regular O site near the amorphous SiO2/β-Ga2O3(-201) interface, 1.4 Å into the amorphous SiO2 from interface 1, total charge +1, reaction: among the atoms of O-H, a step that breaks Ga-O and O-H and forms O-H by r²SCAN (remark: one path at one site in one model; a more direct path may be much lower; not checked against measurements) -> forward energy barrier 0.67 eV